rVV10 run on monoclinic C29H23OP (Cc), external pressure of 0.5 GPa finished: computed band gap = 3.4 eV
DFT (PBEsol) run on orthorhombic Ca3Mn2CoRu3P6 (F222) finished: energy of formation = -0.9 eV per atom